Calculated properties

barium cobalt nickel phosphide BaCoNiP$_2$ (I$\bar{4}$m2, tetragonal) by SevenNet-l3i5 (machine-learned potential) → E$_f$ -0.8 eV per atom
LuTi$_2$AlGa$_3$ intermetallic (Fmm2, orthorhombic) by r2SCAN meta-GGA → E$_f$ -0.6 eV per atom
barium palladium copper phosphide Ba$_2$PdCuP$_2$ (P$\bar{6}$m2, hexagonal) by HSE06 hybrid DFT → E$_f$ -1.0 eV per atom
potassium rhodium selenide KRhSe$_2$ (R3m, rhombohedral) by PET-OMAD-S (machine-learned potential) → E$_f$ -0.7 eV per atom
TeOBr$_2$ (Pca2$_1$, orthorhombic) by DFT (PBEsol) (remark: doubtful: it includes the strain energy of another functional's geometry) → E$_f$ -0.6 eV per atom
WP (tungsten phosphide) (P$\bar{6}$m2, hexagonal) by PET-OMAD-S (machine-learned potential) → E$_f$ -0.5 eV per atom
niobium gallium nitride NbGaN$_2$ (P3m1, trigonal) by HSE06 hybrid DFT → E$_f$ -0.4 eV per atom
TiAuZn2 (P4/mmm) by HSE06 hybrid DFT → E$_f$ -0.2 eV per atom
NbTiAl intermetallic (Imma, orthorhombic) by DFT (PBEsol) → E$_f$ -0.2 eV per atom
Zn$_2$In intermetallic (Pmmn, orthorhombic) by AM05+SOC (remark: doubtful: it includes the strain energy of another functional's geometry) → E$_f$ 0.1 eV per atom
MnFe$_2$Ru intermetallic (I4/mmm, tetragonal) by DFT (PBEsol) → E$_f$ 0.1 eV per atom
ordered In$_{0.6}$Al$_{0.4}$As (I$\bar{4}$m2, tetragonal) by r2SCAN meta-GGA → E$_f$ -0.5 eV per atom
WOBr$_2$I$_2$ (C2/m, monoclinic) by DFT-LDA (remark: doubtful: it includes the strain energy of another functional's geometry) → E$_f$ -1.1 eV per atom
LiICl$_2$ (P6$_3$/mmc, hexagonal) by rMS-RPBEl → E$_f$ -0.9 eV per atom
BaInGeH (P3m1, trigonal) by LAK → E$_f$ -0.5 eV per atom
lanthanum scandium indium telluride La$_2$ScIn$_3$Te$_6$ (Cm, monoclinic) by HSE06 hybrid DFT → E$_f$ -1.1 eV per atom
LiCu$_2$SbS$_4$ (I$\bar{4}$2m, tetragonal) by HSE06 hybrid DFT → E$_f$ -0.5 eV per atom
WMoSSe3 (P3m1) by HSE06+D3(BJ) → E$_f$ -0.8 eV per atom
cesium magnesium lead selenide Cs$_2$MgPbSe$_4$ (I$\bar{4}$2m, tetragonal) by DFT (PBEsol) → E$_f$ -0.9 eV per atom
KAgCdSeS (P$\bar{1}$, triclinic) by WC (remark: doubtful: it relaxed to a cell whose proportions differ from the given one's by over 8%) → E$_f$ -0.7 eV per atom
Ta$_6$As$_5$P (P$\bar{6}$2m, hexagonal) by MS0 → E$_f$ -0.6 eV per atom
ordered LiCaP$_{0.5}$As$_{0.5}$ (P$\bar{6}$m2, hexagonal) by MACE-MPA-0 (machine-learned potential) → E$_f$ -1.0 eV per atom
Hf2Mo (I4/mmm) by r2SCAN meta-GGA → E$_f$ 0.0 eV per atom
Ca$_2$InPN$_4$ (Pmn2$_1$, orthorhombic) by HSE06 hybrid DFT (remark: doubtful: it includes the strain energy of another functional's geometry) → E$_f$ -0.7 eV per atom
La$_4$Te$_2$Se$_2$H$_3$F (Cm, monoclinic) by DFT (PBEsol) → E$_f$ -1.8 eV per atom
ZrS$_2$ (zirconium(IV) sulfide) (Pca2$_1$, orthorhombic) by HSE06 hybrid DFT (remark: doubtful: it includes the strain energy of another functional's geometry) → E$_f$ -1.6 eV per atom [lab value: ZrS2 (hexagonal, P-3m1): formation enthalpy = -577.4 kJ/mol (298 K)]
Li$_2$CaSnTe$_2$Se$_2$ (Fmm2, orthorhombic) by TM → E$_f$ -1.0 eV per atom
ordered Ta$_{0.5}$Nb$_{0.5}$WC (Pm, monoclinic) by HSE06 hybrid DFT (remark: doubtful: it includes the strain energy of another functional's geometry) → E$_f$ -0.4 eV per atom
tungsten titanium carbide W$_2$TiC$_3$ (I4/mmm, tetragonal) by r2SCAN meta-GGA → E$_f$ -0.3 eV per atom
ordered HgS$_{0.4}$Se$_{0.2}$Te$_{0.4}$ (I$\bar{4}$m2, tetragonal) by DFT (PBEsol) → E$_f$ -0.2 eV per atom
IrAl$_3$ intermetallic (Pm$\bar{3}$n, cubic) by r2SCAN meta-GGA → E$_f$ -0.7 eV per atom
Ga$_3$AlBAs$_5$ (Imm2, orthorhombic) by DFT (PBEsol) → E$_f$ -0.2 eV per atom